First-principles data

| Crystal | System | Method | Remark | Result |
|---|---|---|---|---|
| vacant O site with 2 of the surrounding O atoms replaced by 2 N near the SiO<sub>2</sub>/InGaZnO<sub>4</sub> interface (both amorphous, model 2) | 6.6 Å from interface 1 on the amorphous InGaZnO<sub>4</sub> side | TASK | one site in one model; the defect moves or rebonds away from this site; includes a wider rearrangement of the stack; an unsure charge correction; the same calculation in HSE06 missed its lab check | (+4/+3) charge transition level above the VBM of amorphous InGaZnO<sub>4</sub> 1.15 eV; (+4/+2) charge transition level above the VBM of amorphous InGaZnO<sub>4</sub> 1.13 eV |
| V_O with added H near the a-Al<sub>2</sub>O<sub>3</sub>/a-InGaZnO<sub>4</sub> interface | 2.4 Å from interface 1 on the amorphous InGaZnO<sub>4</sub> side | r2SCAN | one site in one model; one charge is only metastable; the glass itself may hold the carrier; the passivant doesn't stay bonded at the defect; its depth differs with its charge; the same calculation in HSE06 missed its lab check | (+2/+1) charge transition level above the VBM of amorphous InGaZnO<sub>4</sub> -0.19 eV |